{"compound": "ZrTiTe4", "space_group": "P2/m", "system": "neutral Ti vacancy, 48-atom cell", "method": "vdW-DF", "density of states within about 0.4 eV of the Fermi level [states/eV per atom]": 0.430}
{"compound": "cubic Nb3Sb2Te5", "space_group": "No. 217", "system": "Bi replacing Te (BiTe) (4-fold site), substitution level 1/20", "method": "DFT-PBEsol", "substitution energy [eV]": 1.31}
{"compound": "tetragonal Sc5Pt4Sn", "space_group": "No. 123", "system": "(110) surface, 9.2 Å thick film", "method": "MGGAC", "work function [eV]": 3.76}
{"compound": "hexagonal YSi2", "method": "DFT-PBEsol", "density of states within about 0.2 eV of the Fermi level [states/eV per atom]": 0.618, "mean Fermi velocity [10⁵ m/s]": 6.535}
{"compound": "rhombohedral La2FePdO6", "space_group": "No. 148", "system": "(11-20) surface, 8.5 Å thick film", "method": "HISS", "remark": "not the ground state", "ionization energy [eV]": 6.38}
{"compound": "rhombohedral Ru5Co2", "space_group": "No. 166", "system": "(11-20) surface, 5.3 Å thick film", "method": "DFT-PBEsol", "mean distance to the nearest neighbour [Å]": 2.450, "distance between the film's outermost nuclei [Å]": 3.720, "shortest distance between two atoms [Å]": 2.335}
{"compound": "hexagonal Sc3Pt2Cu3", "space_group": "No. 189", "method": "PET-OMat-S (machine-learned potential)", "volume [Å³/atom]": 17.4}
{"compound": "hexagonal Y6MnSn2", "space_group": "No. 189", "system": "(10-10) surface, 14.0 Å thick film", "method": "optB88-vdW", "work function [eV]": 2.64}
{"compound": "Rb3KNa2Bi2", "space_group": "P3m1", "system": "Sn substituting for Bi (site 1 of 2), 1 in 8", "method": "DFT-r2SCAN", "lattice constant a [Å]": 5.829, "lattice constant c [Å]": 11.63, "mean distance from the doped site to its 3 nearest neighbours [Å]": 3.370, "change in volume per atom [%]": 0.342}
{"compound": "hexagonal Sc6MoAs2", "space_group": "No. 189", "system": "Mn replacing Sc (MnSc) (12-fold site), substitution level 1/18", "method": "r²SCAN+rVV10", "remark": "doubtful: it includes the strain energy of another functional's geometry", "substitution energy [eV]": 0.63}
{"compound": "monoclinic ordered Cd0.75Zn0.25S0.75Te0.25", "space_group": "No. 6", "method": "DFT (LDA)", "shear modulus (Hill average) [GPa]": 17.37, "Young's modulus (Hill average) [GPa]": 48.20, "Poisson's ratio (Hill average)": 0.387, "longitudinal speed of sound in a polycrystal [km/s]": 4.206, "transverse speed of sound in a polycrystal [km/s]": 1.804, "elastic Debye temperature [K]": 209.4}
{"compound": "ZnSiO3 ilmenite", "system": "Ti replacing Si (TiSi), substitution level 1/8", "method": "r²SCAN0", "computed widest gap near the Fermi level [eV]": 6.292, "computed gap between filled and empty levels [eV]": 6.292}